DFT results

tetragonal AuNa2K3O2Te (space group P-4m2) was studied in HLE17, where its hole effective mass m_h* harmonically averaged over directions equals 1.441 mₑ. Within r2SCAN+D3(BJ), triclinic C6H12N2Te4 (space group P-1) is found to have a formation energy of 0.02 eV/atom.